## GaAg2SrGe [#107]
vdW-DF-cx results
mean density of states in a window of roughly ±0.2 eV centred on EF: 0.391 states/eV per atom

## IrRh [R-3m]
DFT (PBEsol) results
mean density of states in a window of roughly ±0.2 eV centred on EF: 1.123 states/eV per atom
Fermi-surface average of vF: 6.162 10⁵ m/s
polarization-averaged intraband plasma energy: 9.842 eV
ħω_p,ab: 9.971 eV
unscreened plasma frequency along c: 9.577 eV
product of resistivity and electron mean free path, averaged over directions: 3.601 10⁻¹⁶ Ω m²

## AlPt2 [#225]
r2SCAN meta-GGA results
mean density of states in a window of roughly ±0.2 eV centred on EF: 0.309 states/eV per atom
Fermi-surface average of vF: 10.04 10⁵ m/s
shear modulus (VRH average): 60.08 GPa
VRH Young's modulus: 163.0 GPa
second-order elastic constant C11: 297.3 GPa
second-order elastic constant C12: 136.4 GPa

## ZnBeMgTe3 [#156]
HSE12s results
calculated band gap: 2.87 eV

## TiHf2Te6 [#12]
r²SCAN+rVV10 results
calculated density: 7.270 g/cm3
⟨dNN⟩: 2.826 Å
unit-cell edge length a: 15.10 Å
b-axis lattice constant: 3.907 Å
c-axis length: 9.538 Å
β (conventional cell): 108.2 deg

## AlSb [F-43m]
r2SCAN meta-GGA results
unit-cell edge length a: 6.177 Å
calculated density: 4.191 g/cm3
⟨dNN⟩: 2.675 Å
shortest center-to-vertex distance in the Sb coordination polyhedron: 2.675 Å
longest Sb bond length in the first coordination shell: 2.675 Å
experimental value: a = 6.135 Å (zinc blende), density 4.26 g/cm³ (cubic, 298 K)

## CdPt5P [P4/mmm]
DFT (PBEsol) results
lowest ω_opt(Γ) (< 0 if imaginary): 62.03 cm-1

## CoPdNi2N [P4/mmm]
r²SCAN+SOC results
mean density of states in a window of roughly ±0.2 eV centred on EF: 0.838 states/eV per atom
maximum atom-resolved spin moment: 1.941 μ_B
maximum magnitude of the site-projected orbital moment: 0.080 μ_B